DFT results

With PBEsol ΔSCF on r²SCAN+rVV10 geometries, we obtain for a surface Al atom (bonded to 6 Ni and 4 Al, and to O of the adsorbate; 0.1 Å above the adsorbate-free surface's top heavy atom; one of 2 alike) beside intact adsorbed O3 on clean NiAl(110) surface (surface concentration Γ = 1.08 nm⁻²) (remark: its lab check passed, but had no case like this; its calibration, in a metal, may not carry over; at best metastable, as a reacted form is lower) an Al 2p3/2 core-electron binding energy (CEBE) from EF on a scale anchored to one measured line of 72.81 eV.
Calculations on MoOBr4* → MoOBr3* + Br* on the Si-terminated (10-11) surface of hexagonal MoSi2 with harmonic transition-state theory on RPBE//rev-vdW-DF2 (remark: the surface itself rearranges) yield a log10 of the forward rate constant in s⁻¹ at 200 °C of 12.6, a log10 of the forward rate constant in s⁻¹ at 300 °C of 12.6, a log10 of the forward rate constant in s⁻¹ at 400 °C of 12.6, a log10 of the reverse rate constant in s⁻¹ at 300 °C, per site at unit coverages of 4.5 and a log10 of the reactive sticking coefficient at 300 °C of 0.0.
With transition-state theory on RPBE with PBEsol's prefactor, we obtain for Ru adatom at a close-packed Rh(100) step (remark: the same calculation in r2SCAN+rVV10 missed its lab check on barriers; functionals disagree on its spin; the prefactor is assumed, and may be tenfold off) a per-path rate constant for interlayer exchange down the step at 25 °C of 0.13 s⁻¹, a per-path rate constant for interlayer exchange down the step at 100 °C of 62 s⁻¹, a per-path rate constant for interlayer exchange down the step at 250 °C of 71000 s⁻¹ and a per-path rate constant for interlayer exchange down the step at 400 °C of 3.5e+06 s⁻¹.
With ωB97M-V/C-PCM//B3LYP-D4 with no outer waters, we obtain for the aqueous half-reaction [MoOF(OH)4]²⁻ + H⁺ + e⁻ ⇌ [MoF(OH)5]²⁻ (remark: the same calculation in ωB97M-V/SMD missed its lab check) a standard electrode potential relative to the standard hydrogen electrode (SHE) of -0.33 V.
With r2SCAN, we obtain for an H atom (of a hydroxyl; nearest O at 1.007 and 1.66 Å; its O has In at 2.22 Å (which has 6 O), In at 2.28 Å (5 O), In at 2.30 Å (5 O)) at interstitial H (charge +1; as a hydroxyl; nearest metals In at 2.7 Å, Ga at 2.7 Å, In at 2.7 Å, In at 2.8 Å and In at 2.9 Å) in amorphous In-Ga-Zn oxide (In:Ga:Zn = 4:1:1) (remark: such values missed their lab check, which had only other elements; a learned potential made the glass) a nuclear quadrupole coupling constant C_Q of ²H of 0.178 MHz and an electric field gradient asymmetry parameter of 0.04.
Calculations on LiAl3 (#221) (Li-rich by 0.2 at.%) with r²SCAN + dilute-defect thermodynamics (remark: this method missed its lab check on diffusion in compounds) yield an Ea,eff(V_Al, 300 °C), formation plus migration of 1.63 eV, an Arrhenius activation energy of Al antisite-vacancy pair diffusion at 300 °C, including defect formation and migration of 2.40 eV, an Arrhenius activation energy of Li antisite-vacancy pair diffusion at 300 °C, including defect formation and migration of 1.75 eV, an effective Ea of diffusion by the divacancy mechanism at 300 °C, sum of formation and migration energies of 2.15 eV, an effective activation energy for diffusion via the Al interstitial at 300 °C (formation + migration) of 2.51 eV and an effective activation energy for diffusion via the Li interstitial at 300 °C (formation + migration) of 2.28 eV.
Calculations on N_O in amorphous In-Ga-Zn-O (In:Ga:Zn = 1:3:2) (charge -1, as a nitride ion, with N bonded to Ga at 1.81 Å, Ga at 1.83 Å, Ga at 1.84 Å) with r2SCAN (remark: a learned potential made the glass) yield a highest defect-mode frequency in the harmonic, fixed-host approximation of 853 cm-1 and a Bader charge of that N of -1.66 e.
With r²SCAN-D4/SMD//B3LYP-D4, we obtain for In–Sb bond scission in In(OH)2(H2O)-SbH2, a molecular model of InSb, via acidic hydrolysis with H3O⁺ in water (hydrolysis reaction, 3 additional explicit waters, etchant concentration 1 mol/L) (remark: this method missed its lab check; the metal has fewer neighbors than in many solids, so may react far more easily than its film; the metal may hold too few waters; ωB97M-V's barriers on metals are below measured ones) an activation free energy at 25 °C (largest rise from the reactants or any earlier minimum) of 115.8 kJ mol⁻¹ and a per-bond log10 TST rate (rate in s⁻¹) for 1 M etchant at T = 25 °C of -7.5.
With r2SCAN, we obtain for polar orthorhombic (Pca21) ZrO2 with Ge on 6.25% of the cation sites ((001) film at -2% biaxial strain, one quasi-random Zr30Ge2O64 cell, uniform polarization reversal with the polar and spacer layers swapping roles) (remark: the same calculation in r2SCAN+rVV10 missed its lab check; real films switch at far lower fields) an ideal coercive field from the steepest point of the switching energy profile, forward of 6.5 MV/cm and an intrinsic coercive field from max. dE/dP along the path, backward switching of 6.5 MV/cm.
Calculations on Ga_As in CuAu-type GaInAs2 (ordered alloy, ground-state structure in each charge state) with DD-r²SCAN (remark: not checked against measurements) yield a V_rel (q = 0) of 1.2 Å^3, a slope of the defect formation energy versus biaxial strain in the (001) plane (tensile positive) for charge state 0 of 83 meV/%, a formation energy change per unit tensile strain under uniaxial stress along [100] (tetragonal axes), lowest value over orientations, q = 0 of -43 meV/% and a maximum strain derivative of the defect formation energy over orientations, uniaxial tension along [100] of the tetragonal cell, charge state 0 of 125 meV/%.
Calculations on tetragonal (P42/nmc) ZrO2 with La on 6.25% of the cation sites, Y on 6.25% of the cation sites and compensating vacancies on 3.12% of the O sites (stress-free, one quasi-random Zr28La2Y2O62 cell) with HSE06 (remark: not checked against measurements) yield a shortest edge length of the pseudo-cubic unit cell of 5.134 Å, a bpc (apc ≤ bpc ≤ cpc) of 5.136 Å and a pseudocubic long-axis length of 5.190 Å.
With LDA, we obtain for beryllium- and tin-codoped wurtzite AlN, with 12.5% and 12.5% of cation sites occupied, respectively (fully relaxed Al36Be6Sn6N48 supercell, one special quasi-random structure) an open-circuit longitudinal sound velocity along the c axis of 9.57 km/s.